Calculated properties

According to DFT (PBEsol), Si replacing In (site 5 of 8) in ordered InP0.375Sb0.625 (space group Cm) (on 1 of 24 sublattice sites) has a calculated electronic gap between occupied and empty levels of 0.000 eV.

According to DFT (r2SCAN), Mo substituting for Mn in La2MnIr3P4 (space group P-4m2) (1 in 4) has a N(E) within ~0.4 eV of EF of 0.406 states/eV per atom, a DOS spin polarization near EF of 2.61 %, a net spin magnetisation per cell of 11.31 μ_B and a largest local magnetic moment (spin contribution) of 3.773 μ_B.

At the PBEsol+DMFT level, VCr2AlB4 (space group Pmmm) shows a largest long-lived d-shell local moment in the paramagnetic state of 0.231 μ_B and a largest instantaneous d-shell moment m_inst of 1.886 μ_B.

At the DFT (r2SCAN) level, a neutral vacancy on the Co sublattice in double perovskite Ba2CoReO6 (vs. pure elements, 40 atoms/cell) (remark: not the ground state) shows a formation energy of 0.68 eV.

According to DFT (r2SCAN), Cd substituting for In in Ca2PdIn (space group P4/mmm) (1 in 8) has a volumetric strain based on volume per atom of -0.260 %.

According to PET-OMAD-S (machine-learned potential), Y3CBi (space group P4/mbm) (remark: doubtful; without LO-TO splitting) has a highest phonon wavenumber at q = 0 (without LO–TO splitting) of 414 cm^-1.

At the DFT (PBEsol) level, Te substituting for Br in Rb2SeBr4 (space group I4/mmm) (1 in 16) shows a net spin magnetisation per cell of 1 μ_B and a largest local magnetic moment (spin contribution) of 0.262 μ_B.

According to DFT (r2SCAN), Pb on a lattice site in W (space group Im-3m) (on 1 of 54 sublattice sites) has an a-axis length of 3.177 Å, an average distance from the impurity site to the 8 nearest atoms of 2.833 Å and a volumetric strain based on volume per atom of 0.682 %.

At the DFT (r2SCAN) level, Y substituting for Hf in tetragonal SrHfO3 (space group I4/mcm) (1 in 6) (remark: doubtful: the cell's symmetry or starting geometry may have kept it from a lower structure) shows an average distance from the impurity site to the 6 nearest atoms of 2.228 Å.

According to DFT (PBEsol), a (100)-oriented surface of Ba6CaMg (space group I4/mmm) (slab thickness = 9.5 Å) has an average nearest-neighbour interatomic distance of 3.844 Å, a distance between the top and bottom atomic planes of the slab of 6.668 Å and a shortest interatomic distance d_min of 3.540 Å.

According to DFT (r2SCAN), Ti replacing Ta in TaWMoP3 (space group R3) (on 1 of 4 sublattice sites) has a N(E) within ~0.4 eV of EF of 0.444 states/eV per atom.

At the DFT (r2SCAN) level, a (100)-oriented surface of CaRhSi (space group P4/nmm) (slab thickness = 6.1 Å) shows a surface energy γ of 1.24 J m-2.

According to hybrid DFT (HSE06), neutral antisite As on the P sublattice (site 2 of 4) in ordered GaP0.5As0.5 (space group P1) (32-site supercell) has a calculated maximum gap around the Fermi energy of 1.992 eV and a calculated electronic gap between occupied and empty levels of 1.992 eV. In the lab, undoped GaP0.5As0.5 (alloy, F-43m) shows a band gap of 2.05 eV.

According to hybrid DFT (HSE06), a (0001) slab of Rh (approximately 13 Å thick, with Ni on the outermost Rh sites) has a calculated band gap of 0.00 eV.

According to DFT (r2SCAN), Co replacing Ir in pyrite IrO2 (on 1 of 16 sublattice sites) has a N(E) within ~0.4 eV of EF of 0.601 states/eV per atom.

According to HISS, the (010) surface of La5PAs4 (space group Immm) (12.2 Å film) (remark: doubtful: this k-mesh is coarse for a metal) has a CBM depth below vacuum of 3.75 eV.

According to DFT (LDA), Mg3Cd3S4Te2 (space group P3m1) has a calculated electronic gap between occupied and empty levels of 0.017 eV.

At the SevenNet-0 (machine-learned potential) level, MgIn6Sn2 (space group P-3m1) (remark: doubtful: it relaxed to a cell whose proportions differ from the given one's by over 8%) shows a formation enthalpy of -0.01 eV atom⁻¹.

According to DFT (r2SCAN), Sr2PdIn2Sn4 (space group I4/mmm) has a mean atomic volume of 27.3 Å^3/atom.

At the DFT (r2SCAN) level, a (100)-oriented surface of BaFe2Se4 (space group I4/m) (slab thickness = 11.5 Å) shows a N(E) within ~0.2 eV of EF of 0.347 states/eV per atom, a DOS spin polarization near EF of 74.10 % and a largest local magnetic moment (spin contribution) of 3.013 μ_B.

According to DFT (r2SCAN), a (010)-oriented surface of ZnSiO3 (space group Pnc2) (slab thickness = 7.2 Å) has a calculated band gap of 3.44 eV.

According to hybrid DFT (HSE06), a (100)-oriented surface of B5P2AsSb2 (space group C2) (slab thickness = 11.5 Å) has an ionization potential (IP) of 5.10 eV.

According to DFT (r2SCAN), a neutral O vacancy (6-fold site) in Sr2CrTaO6 (space group I4/m) (30-atom cell) (remark: not the ground state) has a net spin magnetisation per cell of 9 μ_B and a largest local magnetic moment (spin contribution) of 2.782 μ_B.

According to DFT (PBEsol), neutral antisite Ni on the Co sublattice (site 2 of 2) in Co2NiAl (space group I-4m2) (32-site supercell) has a mean radial shift ⟨Δr⟩ of the defect's first neighbours (negative if inward) of 0.001 Å and a maximum host-atom displacement of 0.020 Å.

At the hybrid DFT (HSE06) level, a neutral Rh self-interstitial in BaRhAl6 (space group P4/mmm) (32-site supercell) shows a N(E) within ~0.4 eV of EF of 0.328 states/eV per atom.

At the MACE-MPA-0 (machine-learned potential) level, neutral antisite Ir on the Te sublattice in IrAsTe (space group P2_13) (vs. pure elements, 48 atoms/cell) shows a formation energy of 3.19 eV.

According to HISS, a (010)-oriented surface of ordered Hg0.5Zn0.5S (space group Cm) (slab thickness = 5.9 Å) has an ionization potential (IP) of 6.71 eV.

According to DFT (PBEsol), a (100)-oriented surface of BaRuP (space group P4/nmm) (slab thickness = 4.0 Å) has a workfunction of 3.54 eV.

At the DFT (PBEsol) level, a (100)-oriented surface of BaPtIn3 (space group P4/nmm) (slab thickness = 7.2 Å) shows a workfunction of 3.73 eV.

At the DFT (LDA) level, ordered Mg0.5Cd0.5Se0.25Te0.75 (space group Amm2) shows a directionally averaged hole effective mass (harmonic mean) of 0.287 m_0, an isotropic shear modulus μ (Hill approximation) of 13.02 GPa, an E_Hill of 35.81 GPa, a highest Γ-point phonon frequency of the simulation cell of 293.8 cm^-1, a Cd4SeTe3–Mg4SeTe3 mixing energy (Amm2 endmembers as reference) of -3.390 meV/atom and a polycrystalline Poisson's ratio ν (Hill average) of 0.375.

According to hybrid DFT (HSE06), Pd substituting for Pt (site 3 of 4) in HfPt9Zn2 (space group P4/mmm) (1 in 18) has a N(E) within ~0.4 eV of EF of 0.538 states/eV per atom.

According to DFT (PBEsol), K4BiSb3S4Se4 (space group Cm) has a mean atomic volume of 27.2 Å^3/atom.